Calculated properties

r2SCAN + a Boltzmann size-effect model predicts that B19 AuCd in Pmma ((101) top surface, current in that plane and perpendicular to [010], single crystal with fully diffuse surfaces) (remark: not checked against measurements; its bulk resistivity comes from a calculation that missed its lab check) has a ρ_film (5 nm, 295 K) of 16.7 uOhm cm, a ρ_film (10 nm, 295 K) of 12.2 uOhm cm and a ρ_film (20 nm, 295 K) of 9.80 uOhm cm.